First-principles data

ZrHfO$_4$ in #7, W at the Hf position neighboring an O interstitial, polar orthorhombic polymorph, (001) planes occupied alternately by hafnium and zirconium, defect with net charge -1, electron spin 1/2 and symmetry close to C1 by DD-PBE0 on HSE06 geometries → combined contribution of all hafnium atoms to the net spin magnetisation 0.01 electrons, combined contribution of all oxygen atoms to the net spin magnetisation 0.20 electrons, combined contribution of all tungsten atoms to the net spin magnetisation 0.76 electrons, combined contribution of all zirconium atoms to the net spin magnetisation 0.03 electrons
monoclinic HfO$_2$, Si at the Hf position neighboring Ti at the Hf position, q = +1, S = 1/2, approximately C1 symmetry by HSE06 hybrid DFT (remark: a lower, rearranged state exists) → combined contribution of all hafnium atoms to the net spin magnetisation -0.02 electrons, combined contribution of all oxygen atoms to the net spin magnetisation 1.03 electrons, combined contribution of all silicon atoms to the net spin magnetisation -0.01 electrons, combined contribution of all titanium atoms to the net spin magnetisation 0.00 electrons
A-La$_2$O$_3$, Hf at the La position neighboring Hf at the La position, q = -1, S = 1/2, approximately C1 symmetry by DD-PBE0 on HSE06 geometries (remark: this charge is never the stable one; the cell is far too small for this state) → combined contribution of all hafnium atoms to the net spin magnetisation 0.01 electrons, combined contribution of all lanthanum atoms to the net spin magnetisation 0.54 electrons, combined contribution of all oxygen atoms to the net spin magnetisation 0.46 electrons
HfSiO4 in I41/amd, Sb on Hf's site, charge -2, spin 1/2, about D2d symmetry by HSE06 hybrid DFT (remark: this charge is never the stable one) → combined contribution of all hafnium atoms to the net spin magnetisation 0.07 electrons, combined contribution of all oxygen atoms to the net spin magnetisation 0.43 electrons, combined contribution of all antimony atoms to the net spin magnetisation 0.48 electrons, combined contribution of all silicon atoms to the net spin magnetisation 0.03 electrons
beta-Si$_3$N$_4$ in #176, Hf at the Si position neighboring Hf at the Si position, q = -1, S = 1/2, approximately C1 symmetry by HSE06 hybrid DFT → combined contribution of all hafnium atoms to the net spin magnetisation 0.57 electrons, combined contribution of all nitrogen atoms to the net spin magnetisation 0.29 electrons, combined contribution of all silicon atoms to the net spin magnetisation 0.14 electrons